r2SCAN gives Sr2PdCuAs2 (No. 187) a mean atomic volume of 23 Å³/atom.

r2SCAN predicts that TaNiP2 (No. 62) has a compression modulus of 194 GPa.

r2SCAN+U gives Ba3Al2MoO8 (P-3m1) an average partial charge on barium by Bader partitioning of 1.57 e, an average partial charge on aluminum by Bader partitioning of 2.54 e, an average partial charge on molybdenum by Bader partitioning of 2.37 e and an average partial charge on oxygen by Bader partitioning of -1.52 e.

r2SCAN+rVV10 predicts that NaSmCl4 (P-1) has an average Bader volume of Na of 9.5 Å3, an average Bader volume of Sm of 17.0 Å3 and an average Bader volume of Cl of 31.1 Å3.